| formula | method | remark | ΔH‡(298 K) relative to separated reactants on the singlet surface [kJ/mol] |
|---|---|---|---|
| homogeneous gas-phase protolytic reaction between Al(C₂H₅)₃ and CH₃SH producing Al(C₂H₅)₂(CH₃S) and C₂H₆ | PW6B95-D3(BJ)//ωB97X-D3(BJ) | the same calculation in ωB97M-V missed its lab check on activation energies | -0.4 |